Computed values

According to r2SCAN+U, CoIn₂SnO₆ [R3, no. 146] has a computed smallest valence-to-conduction band separation at the same k-point of 1.42 eV and a computed band-gap energy (incl. SOC) of 1.42 eV. At the HSE level, Gd₄Si₃S₁₂ [R3c, no. 161] shows a computed smallest valence-to-conduction band separation at the same k-point of 3.08 eV. According to HSE, LiAgH2F8 [P-1] has a computed smallest valence-to-conduction band separation at the same k-point of 3.48 eV and a computed band-gap energy (incl. SOC) of 3.47 eV. At the HSE level, AgCrF6 [P-1] shows a computed smallest valence-to-conduction band separation at the same k-point of 2.56 eV. At the HSE level, Tl₃Cu₂CdF₉ [P-3m1, no. 164] shows a computed smallest valence-to-conduction band separation at the same k-point of 3.25 eV. According to HSE, Ca₃MgNp₂N₆ [C2/m, no. 12] has a computed smallest valence-to-conduction band separation at the same k-point of 1.70 eV. According to HSE, CsYMgSe₃ [P2₁/m, no. 11] has a computed smallest valence-to-conduction band separation at the same k-point of 3.20 eV and a computed band-gap energy (incl. SOC) of 3.11 eV. According to HSE, Ag₈TiS₆ [Pmn2₁, no. 31] has a computed smallest valence-to-conduction band separation at the same k-point of 1.70 eV and a computed band-gap energy (incl. SOC) of 1.66 eV.